Computed values

Compound	System	Functional	Remark	Result
amorphous InGaZnO4	Zn atom (bonded to 4 O at 1.89 to 2.07 Å), no defects, quench #3	r2SCAN	such values missed their lab check; a learned potential made the glass	⁶⁷Zn quadrupolar coupling constant C_Q -24.5 MHz; electric field gradient asymmetry parameter 0.47
RuAl(110)/TiN(111) CSL heterointerface (N-terminated TiN) with interstitial H	1.64 nm² of interface per solute atom, surface cell ratio 13:21, relative rotation 11.3°, residual TiN strain 1.7% / -1.2%	PBEsol	the same calculation in r2SCAN missed its lab check; an idealized interface, with no sites tried inside the TiN	effect of solute on work of separation, per solute atom, Rice-Wang (positive = cohesion-enhancing, negative = embrittling), RuAl-side fracture surface carrying the solute -0.84 eV